Pca2₁ Hf0.5Zr0.5O2 with 3.12% Mg on cation sites, compensated by vacancies on 1.56% of O sites, (001) film at 0% biaxial strain, one quasi-random Zr16Hf15MgO63 cell, single domain, axis 1 the long one and 3 along the polarization as counted from fluorite by DFT (LDA) (remark: not checked against measurements) -> effective piezoelectric coefficient d33,f of a clamped film along the film normal -3.72 pm/V
unimolecular gas-phase decomposition of the rearranged TaCl5(C2H4) monocation to TaCl4(C2H4)⁺ + Cl by ωB97M-V//ωB97X-D3(BJ) (remark: not checked against measurements) -> fragmentation energy at 0 K 1.25 eV
Ir(acac)3 precursor on hydroxylated α-Al2O3(0001) (bridging OH density 15.3 per nm²), coverage 0.73 per nm², intact by RPBE-D3//r²SCAN+rVV10 (remark: not checked against measurements) -> adsorption energy (negative if bound) -0.99 eV
a shorted capacitor of wurtzite AlN (0001) between NiSi2(110) electrodes, 8 cation planes thick, fluorite-type NiSi2 strained to fit the film, abrupt single-domain model by PBEsol on r²SCAN+rVV10 geometries (remark: not checked against measurements; an electrode reconstructed) -> Ez in the film (+z along the out-of-plane polarization) 3.4 MV/cm